First-principles data

PBEsol run on CaIrNiP2 (I-4m2) (remark: without LO-TO splitting) finished: highest optical phonon frequency at Γ = 381 1/cm